Simulation summary

In2AlNAs2 (P3m1) by PET-OMAD-S (machine-learned potential) → V/N 21.9 Å³ per atom
Mn2CoGa (F-43m), +1.2% biaxial strain in the (001) plane by mBEEF → V/N 12.7 Å³ per atom